TaCo2 (Cmmm, #65) | DFT-HSE06 (remark: without LO-TO splitting) | maximum zone-center phonon frequency (no LO-TO splitting) 310 1/cm
In2Sb2S3Se3 (R3m, #160) | PET-OMat-S+D3(BJ) (machine-learned potential) (remark: without LO-TO splitting) | maximum zone-center phonon frequency (no LO-TO splitting) 268 1/cm
HfSiGe2O8 (Cmm2, #35) | DFT-r2SCAN (remark: without LO-TO splitting) | maximum zone-center phonon frequency (no LO-TO splitting) 882 1/cm
Sc2TaPt3 (Immm, #71) | HISS (remark: without LO-TO splitting) | maximum zone-center phonon frequency (no LO-TO splitting) 239 1/cm
Ba2IrO4 (I4/mmm), -0.5% uniaxial strain along [110] | DFT-PBEsol (remark: without LO-TO splitting) | maximum zone-center phonon frequency (no LO-TO splitting) 599 1/cm
SnZn4Se5 (Imm2, #44), +1% biaxial (001) strain at constant perpendicular cell length | DFT-PBEsol (remark: without LO-TO splitting) | maximum zone-center phonon frequency (no LO-TO splitting) 218 1/cm
Rh2PdZn3 (P4/mmm, #123), pressure: 4 GPa | DFT-PBEsol (remark: without LO-TO splitting) | maximum zone-center phonon frequency (no LO-TO splitting) 241 1/cm
LuCuO2 (R-3m, #166) | r²SCAN+D3(BJ)-ATM (remark: without LO-TO splitting) | maximum zone-center phonon frequency (no LO-TO splitting) 696 1/cm
AgLi4NBr2 (R-3m, #166) | DFT-r2SCAN (remark: without LO-TO splitting) | maximum zone-center phonon frequency (no LO-TO splitting) 666 1/cm
K2Se (Fdd2) | DFT-HSE06 (remark: without LO-TO splitting) | maximum zone-center phonon frequency (no LO-TO splitting) 153 1/cm
AuCuF6 (R-3, #148) | DFT-PBEsol (remark: without LO-TO splitting) | maximum zone-center phonon frequency (no LO-TO splitting) 546 1/cm
Al5P2AsSb2 (R3m), -1% biaxial strain in the (0001) plane | DFT-r2SCAN (remark: without LO-TO splitting) | maximum zone-center phonon frequency (no LO-TO splitting) 450 1/cm
ordered MgSe0.5Te0.5 (P3m1, #156), +6.75% [0001]/[1-100] shear strain | DFT-r2SCAN (remark: without LO-TO splitting) | maximum zone-center phonon frequency (no LO-TO splitting) 296 1/cm
MgLaAgP2 (P3m1, #156) | DFT (LDA) (remark: without LO-TO splitting) | maximum zone-center phonon frequency (no LO-TO splitting) 323 1/cm
Rb2PoBr6 (I4/m, #87) | DFT-PBEsol (remark: without LO-TO splitting) | maximum zone-center phonon frequency (no LO-TO splitting) 174 1/cm
PdNiTe4 (P2/m, #10), +6.75% [001]/[010] shear strain | rVV10 (remark: without LO-TO splitting) | maximum zone-center phonon frequency (no LO-TO splitting) 194 1/cm